Simulation summary

## reaction in which peracetic acid oxidizes the Ge–Si bond of the SiGe model cluster Ge(OH)2F–SiH3 in water, stepwise oxidation mechanism, 3 additional explicit waters, etchant concentration 1 mol/L
LC-ωPBE-D3(BJ)/SMD//B3LYP-D4 results
remark: this method missed its lab check; a lower path may exist; ωB97M-V's barriers for Ge and SiGe are far above those from measured etch rates
Gibbs free energy of activation ΔG‡ at 25 °C for the greatest climb from the reactants or any previously reached minimum: 78.1 kJ mol⁻¹
per-bond log10 TST rate (rate in s⁻¹) for 1 M etchant at T = 25 °C: -0.9

## aqueous cleavage of the Ti-N bond of Ti(OH)3-NHTi(OH)3 (a cluster model of the oxidised surface of a nitride of Ti) by two HF, microsolvated by 3 additional H2O, c(preassociated etchant) = 1 mol/L, entering ligand first adds to the metal center
r2SCAN-D4/SMD//B3LYP-D4 results
remark: this method missed its lab check; rough, as its top isn't a saddle; the metal has fewer neighbors than in many solids, so may react far more easily than its film; the metal may hold too few waters; ωB97M-V's barriers on metals are below measured ones; forms with a further bridge, which can be much lower, were left out
Gibbs free energy of activation ΔG‡ at 25 °C for the greatest climb from the reactants or any previously reached minimum: 37.2 kJ mol⁻¹
log10 of the per-bond transition state theory rate in s⁻¹ at 25 °C with 1 M preformed etchant complex: 6.3

## reaction in which H2O2 oxidizes the Si-Si bond of the silicon model cluster Si(OH)2F-SiH3 in water, stepwise oxidation mechanism, 3 additional explicit waters, etchant concentration 1 mol/L
r2SCAN-D4/SMD//B3LYP-D4 results
remark: this method missed its lab check
Gibbs free energy of activation ΔG‡ at 25 °C for the greatest climb from the reactants or any previously reached minimum: 38.8 kJ mol⁻¹
per-bond log10 TST rate (rate in s⁻¹) for 1 M etchant at T = 25 °C: 6.0

## aqueous-phase oxidation of GeH(SiH3)(OH)-SiH3 (a cluster representing SiGe) at the Ge-Si bond by the HO2⁻ ion, stepwise oxidation mechanism, 3 additional explicit waters, etchant concentration 1 mol/L
ωB97M-V/C-PCM//B3LYP-D4 results
remark: this method missed its lab check; ωB97M-V's barriers for Ge and SiGe are far above those from measured etch rates
Gibbs free energy of activation ΔG‡ at 25 °C for the greatest climb from the reactants or any previously reached minimum: 26.9 kJ mol⁻¹
per-bond log10 TST rate (rate in s⁻¹) for 1 M etchant at T = 25 °C: 8.1

## H2PO4⁻-induced splitting of the Si–N bond of the water-solvated silicon nitride cluster Si(NHSiH3)2F-NHSiH3, associative attack at 1 molar etchant, with 3 more water molecules included explicitly
PBE0-D3(BJ)/SMD//B3LYP-D4 results
remark: this method missed its lab check; ωB97M-V's Si-N barriers are far below those from measured etch rates
Gibbs free energy of activation ΔG‡ at 25 °C for the greatest climb from the reactants or any previously reached minimum: 39.1 kJ mol⁻¹
per-bond log10 TST rate (rate in s⁻¹) for 1 M etchant at T = 25 °C: 5.9

## splitting of GeH(GeH3)(SiH3)-GeH3 (a cluster standing in for SiGe) at its Ge-Ge bond by HF in water, reactants plus 3 explicit H2O, etchant conc. 1 M, direct non-adduct route
ωB97M-V/C-PCM//B3LYP-D4 results
remark: this method missed its lab check; ωB97M-V's barriers for Ge and SiGe are far above those from measured etch rates
Gibbs free energy of activation ΔG‡ at 25 °C for the greatest climb from the reactants or any previously reached minimum: 177.8 kJ mol⁻¹
per-bond log10 TST rate (rate in s⁻¹) for 1 M etchant at T = 25 °C: -18.4

## Si–O bond cleavage in SiH(OSiH3)2–OSiH3 (HSQ cluster model) by H2O in aqueous solution, neat H₂O, associative path, 3 added explicit H₂O
ωB97M-V/SMD//B3LYP-D4 results
remark: this method missed its lab check
Gibbs free energy of activation ΔG‡ at 25 °C for the greatest climb from the reactants or any previously reached minimum: 86.0 kJ mol⁻¹
base-10 logarithm of the per-bond Eyring rate (s⁻¹) in neat water at 25 °C: -2.3

## aqueous oxidation of the Si-As bond of Si(OH)3-AsH2 (a cluster model of arsenic-doped silicon) by peracetic acid, alternative path (not the lowest found) via multi-step oxidation, 3 extra explicit waters, 1 M etchant
ωB97M-V/SMD//B3LYP-D4 results
remark: this method missed its lab check
Gibbs free energy of activation ΔG‡ at 25 °C for the greatest climb from the reactants or any previously reached minimum: 88.1 kJ mol⁻¹

## aq. H2O2 oxidation of Al(OH)2(H2O)-SbH2 (Al-Sb bond, AlSb cluster model), alternative path (not the lowest found) via multi-step oxidation, 3 extra explicit waters, 1 M etchant
r2SCAN-D4/SMD//B3LYP-D4 results
remark: this method missed its lab check; the metal has fewer neighbors than in many solids, so may react far more easily than its film; the metal may hold too few waters; ωB97M-V's barriers on metals are below measured ones
Gibbs free energy of activation ΔG‡ at 25 °C for the greatest climb from the reactants or any previously reached minimum: 20.4 kJ mol⁻¹

## the aqueous cleavage of the Si-N bond of Si(CH3)2(NH2)-NHSiH3 (a cluster model of SiCN) by H3PO4, 3 further explicit waters, etchant at 1 mol/L, associative path
r2SCAN-D4/SMD//B3LYP-D4 results
remark: this method missed its lab check; ωB97M-V's Si-N barriers are far below those from measured etch rates
Gibbs free energy of activation ΔG‡ at 25 °C for the greatest climb from the reactants or any previously reached minimum: 31.9 kJ mol⁻¹
per-bond log10 TST rate (rate in s⁻¹) for 1 M etchant at T = 25 °C: 7.2

## the aqueous oxidation of the Si-Si bond of SiH2(SiH3)-SiH3 (a cluster model of silicon) by HO2⁻, 3 further explicit waters, etchant at 1 mol/L, multistep oxidation
ωB97M-V/C-PCM//B3LYP-D4 results
remark: this method missed its lab check
Gibbs free energy of activation ΔG‡ at 25 °C for the greatest climb from the reactants or any previously reached minimum: 42.4 kJ mol⁻¹
per-bond log10 TST rate (rate in s⁻¹) for 1 M etchant at T = 25 °C: 5.4

## aqueous cleavage of the Sn-O bond of Sn(OH)3-OGa(OH)2(H2O) (a cluster model of an oxide of In, Ga, Zn or Sn, such as IGZO or ITO) by HF, microsolvated by 3 extra waters, 1 mol/L etchant, metal binds the entering ligand first
r2SCAN-D4/SMD//B3LYP-D4 results
remark: this method missed its lab check; the metal has fewer neighbors than in many solids, so may react far more easily than its film; the metal may hold too few waters; ωB97M-V's barriers on metals are below measured ones; forms with a further bridge, which can be much lower, were left out
Gibbs free energy of activation ΔG‡ at 25 °C for the greatest climb from the reactants or any previously reached minimum: 51.9 kJ mol⁻¹
per-bond log10 TST rate (rate in s⁻¹) for 1 M etchant at T = 25 °C: 3.7

## the aqueous cleavage of the Si-F bond of Si(OSiH3)3-F (a cluster model of fluorinated SiO2) by water, 3 further explicit waters, in pure water, associative path
ωB97M-V/C-PCM//B3LYP-D4 results
remark: this method missed its lab check
Gibbs free energy of activation ΔG‡ at 25 °C for the greatest climb from the reactants or any previously reached minimum: 85.1 kJ mol⁻¹
base-10 logarithm of the per-bond Eyring rate (s⁻¹) in neat water at 25 °C: -2.1

## aqueous cleavage of the Ga-O bond of [Ga(OH)3-OSi(OH)3]⁻ (a cluster model of a silicate of Ga) by H2O2 (keeping its O-O bond), microsolvated by 3 extra waters, 1 mol/L etchant, metal binds the entering ligand first
ωB97M-V/C-PCM//B3LYP-D4 results
remark: this method missed its lab check; the metal has fewer neighbors than in many solids, so may react far more easily than its film; the metal may hold too few waters; ωB97M-V's barriers on metals are below measured ones; forms with a further bridge, which can be much lower, were left out
Gibbs free energy of activation ΔG‡ at 25 °C for the greatest climb from the reactants or any previously reached minimum: 69.1 kJ mol⁻¹
per-bond log10 TST rate (rate in s⁻¹) for 1 M etchant at T = 25 °C: 0.7

## aqueous-phase scission of the silicon–oxygen bond in Si(OSiH3)F2-OSiH3 (a molecular model for SiO2) by the H2PO4⁻ ion, 3 additional explicit water molecules, 1 M etchant, associative pathway, not the lowest path found
LC-ωPBE-D3(BJ)/SMD//B3LYP-D4 results
remark: this method missed its lab check
Gibbs free energy of activation ΔG‡ at 25 °C for the greatest climb from the reactants or any previously reached minimum: 42.4 kJ mol⁻¹

## aqueous-phase scission of the gallium–phosphorus bond in Ga(OH)2(H2O)-PH2 (a molecular model for GaP) by the OH⁻ ion, 2 further explicit waters, etchant at 1 mol/L, an alternative to the lowest path found, hydrolysis
ωB97M-V/SMD//B3LYP-D4 results
remark: this method missed its lab check; the metal has fewer neighbors than in many solids, so may react far more easily than its film; the metal may hold too few waters; ωB97M-V's barriers on metals are below measured ones
Gibbs free energy of activation ΔG‡ at 25 °C for the greatest climb from the reactants or any previously reached minimum: 108.3 kJ mol⁻¹

## aqueous cleavage of the Si-Si bond of SiH2-SiH2 in the ring SiH2(SiH2)3 (a cluster model of amorphous silicon) by F⁻, associative attack at 1 molar etchant, with 3 more water molecules included explicitly
ωB97M-V/C-PCM//B3LYP-D4 results
remark: this method missed its lab check
Gibbs free energy of activation ΔG‡ at 25 °C for the greatest climb from the reactants or any previously reached minimum: 46.6 kJ mol⁻¹
per-bond log10 TST rate (rate in s⁻¹) for 1 M etchant at T = 25 °C: 4.6

## Si-Ge bond oxidation by H2O2 + HF in water (SiGe, cluster model Si(GeH3)(OH)2-GeH3), 3 further explicit waters, etchant at 1 mol/L, its parts already together, an alternative to the lowest path found, multistep oxidation
LC-ωPBE-D3(BJ)/SMD//B3LYP-D4 results
remark: this method missed its lab check; ωB97M-V's barriers for Ge and SiGe are far above those from measured etch rates
Gibbs free energy of activation ΔG‡ at 25 °C for the greatest climb from the reactants or any previously reached minimum: 111.0 kJ mol⁻¹

## acid hydrolysis of the Si–N bond of Si(OH)2-NH in the Si(OH)2NH(SiH2NH)2 ring (silicon nitride cluster model) with H3O⁺ in aqueous solution, +3 explicit H2O, 1 M etchant, associative route, 2nd alternative to the lowest route found
PBE0-D3(BJ)/SMD//B3LYP-D4 results
remark: this method missed its lab check; ωB97M-V's Si-N barriers are far below those from measured etch rates
Gibbs free energy of activation ΔG‡ at 25 °C for the greatest climb from the reactants or any previously reached minimum: 45.9 kJ mol⁻¹

## the aqueous cleavage of the Ge-O bond of GeF3-OSiH3 (a cluster model of SiGe's oxide) by F⁻, 3 further explicit waters, etchant at 1 mol/L, associative path
PBE0-D3(BJ)/SMD//B3LYP-D4 results
remark: this method missed its lab check
Gibbs free energy of activation ΔG‡ at 25 °C for the greatest climb from the reactants or any previously reached minimum: 41.7 kJ mol⁻¹
per-bond log10 TST rate (rate in s⁻¹) for 1 M etchant at T = 25 °C: 5.5

## the aqueous cleavage of the Si-N bond of SiH(OH)2-NHSiH3 (a cluster model of silicon nitride) by OH⁻, 3 further explicit waters, etchant at 1 mol/L, an alternative to the lowest path found, associative path
DLPNO-CCSD(T)/CBS//B3LYP-D4 plus ωB97M-V/SMD solvation results
remark: this method missed its lab check; ωB97M-V's Si-N barriers are far below those from measured etch rates
Gibbs free energy of activation ΔG‡ at 25 °C for the greatest climb from the reactants or any previously reached minimum: 52.8 kJ mol⁻¹

## Si–Si scission by HF2⁻(aq) at Si(OH)F-Si in a Si(100) cluster model (edge site, H-terminated Si10 cage), associative attack at 1 molar etchant, with 3 more water molecules included explicitly
ωB97M-V/SMD//B3LYP-D4 results
remark: this method missed its lab check
Gibbs free energy of activation ΔG‡ at 25 °C for the greatest climb from the reactants or any previously reached minimum: 27.7 kJ mol⁻¹
per-bond log10 TST rate (rate in s⁻¹) for 1 M etchant at T = 25 °C: 7.9
dilute-limit log k at 25 °C (k = second-order Eyring rate constant per bond in M⁻¹ s⁻¹): 7.9

## cleavage of the Si–O bond by aqueous F⁻ in the SiF3-OSi(OSiH3)3 cluster model of SiO2, associative attack at 1 molar etchant, with 3 more water molecules included explicitly
ωB97M-V/SMD//B3LYP-D4 results
remark: this method missed its lab check
Gibbs free energy of activation ΔG‡ at 25 °C for the greatest climb from the reactants or any previously reached minimum: 40.1 kJ mol⁻¹
per-bond log10 TST rate (rate in s⁻¹) for 1 M etchant at T = 25 °C: 5.8

## hydrolysis of the Si–N bond in the silicon nitride cluster model Si(NH2)(OH)2-N(SiH3)2 by water in aqueous solution, neat H₂O, associative path, 3 added explicit H₂O
LC-ωPBE-D3(BJ)/SMD//B3LYP-D4 results
remark: this method missed its lab check; ωB97M-V's Si-N barriers are far below those from measured etch rates
Gibbs free energy of activation ΔG‡ at 25 °C for the greatest climb from the reactants or any previously reached minimum: 56.3 kJ mol⁻¹
base-10 logarithm of the per-bond Eyring rate (s⁻¹) in neat water at 25 °C: 2.9